Calculated properties

DFT (PBEsol) predicts that In3AlP4 (#115) has a lattice constant a of 4.083 Å and a c of 11.53 Å. r2SCAN meta-GGA gives NbTiCN (#119) a volume per atom of 10 Å³/atom.